{"formula": "ZnGeN2", "sg": "P3m1", "xc": "DFT (PBEsol)", "bulk modulus K [GPa]": 161}
{"formula": "RbLiTa2O6", "sg": "Amm2, No. 38", "xc": "PET-MAD-S 1.6 (machine-learned potential)", "volume per atom [A^3/atom]": 12.8}
{"formula": "PbCdS2", "sg": "R3m, No. 160", "xc": "HSE06@PBE", "theoretical minimum direct band gap [eV]": 2.523}
{"formula": "InGaPSb", "sg": "Pmm2, No. 25", "xc": "MACE-MPA-0 (machine-learned potential)", "volume per atom [A^3/atom]": 28.0}
{"formula": "zinc-blende Si0.5Ge0.5", "xc": "DFT (PBE)", "theoretical minimum direct band gap [eV]": 1.307}
{"formula": "NbW", "sg": "Cmmm, No. 65", "case": "under uniaxial strain of +1.5% in the [010] direction", "xc": "r2SCAN meta-GGA", "volume per atom [A^3/atom]": 16.8}
{"formula": "Na6SbPTe8", "sg": "Amm2", "xc": "PET-OMat-S (machine-learned potential)", "shear modulus (VRH average) [GPa]": 5.46, "polycrystalline Young's modulus (Hill) [GPa]": 14.80, "νH": 0.354, "longitudinal sound velocity vl (polycrystalline) [km/s]": 2.369, "polycrystalline shear wave velocity [km/s]": 1.125, "θD^el [K]": 119.3}
{"formula": "GdCo2Si2", "sg": "I4/mmm, No. 139", "case": "under uniaxial strain of -1.2% in the [001] direction", "xc": "DFT (PBE)", "avg. transverse strain εT [%]": 0.360}
{"formula": "LaPd2As2", "sg": "I4/mmm", "case": "on the lattice of SrPd2As2", "xc": "WC", "density of electronic states g(E) within roughly 0.2 eV on either side of the Fermi level [states/eV per atom]": 0.341}
{"formula": "NiMn", "sg": "R-3m", "xc": "MACE-MPA-0 (machine-learned potential)", "heat of formation [eV/atom]": 0.05}
{"formula": "KLiTa2O6", "sg": "R3, No. 146", "case": "pressurized to 6 GPa", "xc": "DFT (PBE)", "volume per atom [A^3/atom]": 12.0}
{"formula": "ordered CdS0.75Se0.25", "sg": "Pm, No. 6", "xc": "PBE+D3", "theoretical band gap Eg [eV]": 0.98}
{"formula": "YScSi2O7", "sg": "C2, No. 5", "case": "(010) in-plane biaxial strain of +1%", "xc": "DFT (PBE)", "volume per atom [A^3/atom]": 12.6}
{"formula": "Dy2V10Fe3", "sg": "P4/mbm, No. 127", "xc": "DFT (PBE)", "volume per atom [A^3/atom]": 15.8}
{"formula": "Mg4CdO5", "sg": "Immm", "case": "at 8 GPa", "xc": "DFT (PBEsol)", "a-axis lattice constant [Å]": 2.992, "b-axis lattice constant [Å]": 4.292, "lattice constant c [Å]": 15.16, "density [g/cc]": 4.942, "average nearest-neighbor distance ⟨dNN⟩ [Å]": 2.071, "minimum distance from Mg to its nearest neighbors [Å]": 2.028}
{"formula": "SnSi2Ge3", "sg": "Cc, No. 9", "xc": "GFN1-xTB (tight binding)", "bulk modulus K [GPa]": 75}